## indium(III) phosphide (InP) (#186), wurtzite phase, under pure shear stress on the (10-10) plane in the [-12-10] direction
DFT (r2SCAN) results
strain along the plane normal under 21% shear: 2.7 %
strain along the plane normal under 24.5% shear: 3.3 %
strain along the plane normal under 28% shear: 3.8 %
strain along the plane normal under 31.5% shear: 4.3 %
strain along the plane normal under 35% shear: 4.5 %

## gas-phase dissociation RhCp(vtms)(CO)⁻ → Rh(vtms)(CO) + Cp⁻, vtms: vinyltrimethylsilane
ωB97M-V//ωB97X-D3(BJ) results
remark: not checked against measurements
dissociation energy (T = 0 K): 1.99 eV